DFT results

At the LDA level, hexagonal Y3Rh2NiIn3 (P-62m) (remark: doubtful: it includes the strain energy of another functional's geometry) shows a formation energy of -0.72 eV atom⁻¹. According to TM, rhombohedral Ca4RhAg3 (R-3m) (remark: doubtful: it includes the strain energy of another functional's geometry) has a formation energy of -0.18 eV atom⁻¹. According to HSE, rhombohedral BaSrTe2 (R-3m) has a formation energy of -2.00 eV atom⁻¹. According to BLYP, hexagonal Zr3Ti3CoS2 (P-62m) (remark: doubtful: it includes the strain energy of another functional's geometry) has a formation energy of -0.75 eV atom⁻¹. According to r²SCAN, TiTa2W4 (C2/m) has a formation energy of -0.04 eV atom⁻¹. At the r²SCAN level, K4ZnCdPbSn (Cm) shows a formation energy of -0.26 eV atom⁻¹. According to LDA, orthorhombic Mo2As2P (Imm2) (remark: doubtful: it includes the strain energy of another functional's geometry) has a formation energy of -0.35 eV atom⁻¹. At the vdW-DF level, rhombohedral SrY4Se5 (R-3m) (remark: doubtful: it includes the strain energy of another functional's geometry) shows a formation energy of -1.88 eV atom⁻¹.